DFT results

GLLB-SC run on BaHfN2 (space group I-42d) finished: electron effective mass m* = 0.37 m_e
LDA run on CaZnC2N4 (space group R-3m, no. 166), (1+1) SL finished: electron effective mass m* = 0.67 m_e
r²SCAN run on CaYAgS3 (space group C2/m, no. 12) finished: electron effective mass m* = 0.44 m_e
r²SCAN+rVV10 run on Ca2BiInS5 (space group Cmc2_1, no. 36) finished: electron effective mass m* = 0.30 m_e
LAK run on Ca4P2IBr (space group P2/m, no. 10) (remark: doubtful) finished: electron effective mass m* = 0.49 m_e
WC run on RbLaSeTe (space group R3m, no. 160) finished: electron effective mass m* = 0.64 m_e
r²SCAN run on Mg2Y2Cu2As3P (space group Cm, no. 8) (remark: doubtful) finished: electron effective mass m* = 0.52 m_e
PBEsol run on Lu2Sc2S3O4 (space group Amm2, no. 38) finished: electron effective mass m* = 0.32 m_e
PBEsol run on Ca3MgC4N8 (space group R-3m, no. 166) finished: electron effective mass m* = 0.60 m_e
HSE06 run on Ca2SbI (space group R-3m) finished: electron effective mass m* = 0.39 m_e
r²SCAN run on CsKPdGe2 (space group P-6m2) finished: electron effective mass m* = 0.32 m_e
PBEsol run on CaMg2P2O8 (space group P-3, no. 147) finished: electron effective mass m* = 0.50 m_e